Calculated properties

BEEF-vdW gives AuBr<sub>3</sub>Cs<sub>4</sub> [Cmmm, no. 65] a formation energy of -1.63 eV/atom.

MACE-MPA-0 (machine-learned potential) predicts that AgPdSc<sub>2</sub> [Fm-3m, no. 225] has a formation energy of -0.58 eV/atom.

rev-vdW-DF2 predicts that As<sub>2</sub>STe<sub>2</sub> [R-3m, no. 166] has a formation energy of -0.10 eV/atom.

r²SCAN+SOC gives InMo<sub>3</sub> [P4/mmm, no. 123] a formation energy of 0.24 eV/atom.